Computed values

Mo4 S3 Se1 Te4 in #156, (0001) biaxial strain, ε = +1.6%; rVV10; calculated energy gap: 0.00 eV
Hg1 Mg2 Te5 Zn2 in #160; WC; calculated energy gap: 0.51 eV
Ca1 O6 Pb1 Sr1 Zr1 in #146, -0.8% [1-100] uniaxial strain; r2SCAN; calculated energy gap: 2.97 eV
WAl2 in Cmcm; HSE12s; calculated energy gap: 0.00 eV
GaAlN2 in C2/m, on the lattice of ScAlN2; r2SCAN; calculated energy gap: 2.29 eV
BaTa2As2O11 in R-3m, -1.2% biaxial strain in the (11-20) plane; HSE06; calculated energy gap: 4.42 eV
N2 V1 Y1 in #166; PBEsol; calculated energy gap: 0.00 eV
C1 N2 Ti2 V1 in #44; r2SCAN; calculated energy gap: 0.00 eV
Cl3 Cs1 Pb1 in #63; B3LYP; calculated energy gap: 4.62 eV
orthorhombic tridymite (SiO2) in #20, -0.8% [100] uniaxial strain; r2SCAN; calculated energy gap: 6.35 eV; vs measured: unstrained SiO2 (quartz, P3121): band gap 9.0 eV (approximate)
Pb2TeI2 in R-3m; DD-RSH-CAM; calculated energy gap: 2.19 eV
β-SeO2, (001) biaxial strain, ε = +1.6%; r2SCAN+D3(BJ); calculated energy gap: 4.00 eV